DFT results

When Na migration by the vacancy mechanism in Ti2N (space group P42/mnm) (on Ti's site, paired with a vacancy of Ti) is calculated with r2SCAN (remark: not checked against measurements; activation energies built on it missed their lab check), the E$_{m}$ along [001] is 2.39 eV, the upper bound on the barrier to 3D long-range migration, E$_{m}$ is 2.67 eV and the highest transition-state energy among the impurity hops, referenced to the ground-state impurity–vacancy complex is 0.83 eV.
When Fe on Ga's site next to a vacancy of Ga in wurtzite GaN (space group P63mc) (net spin 5 μB at charge -1 and 6 μB at charge -2) is calculated with HSE06 (remark: may be a broken-symmetry spin state; the spin is unsure; the carrier's state changes on the way, so the curve is extrapolated; from an extrapolated curve; such barriers missed their lab check, and real ones can be far lower), the classical barrier to electron trapping by the defect in charge state -1, from configuration-coordinate curves is 0.45 eV.